DFT results

Pd₂GeIn (No. 21); PBEsol+SOC; D(E) averaged from about 0.2 eV below to about 0.2 eV above EF: 0.499 states/eV per atom; average Fermi velocity: 5.599 10⁵ m/s
Mo₂TiZrSi₈ (No. 6); PET-OMAD-S (machine-learned potential); bulk modulus K: 147 GPa
Mo₃W (No. 10), uniaxial ε_[100] = +4.5%, ε⊥ = 0; PBE; D(E) averaged from about 0.2 eV below to about 0.2 eV above EF: 0.596 states/eV per atom; average Fermi velocity: 6.680 10⁵ m/s; energy difference ΔE with respect to the unstrained lattice: 36.97 meV per atom; uniaxial stress σ (positive in tension): 15.70 GPa
Al₂B₂N₃P (No. 160); PBE+D3(BJ); volume: 10 A^3/atom